InN5Sc4 (C2/m) | PBEsol | ⟨d⟩ from the In site to its 6 NNs 2.312 angstrom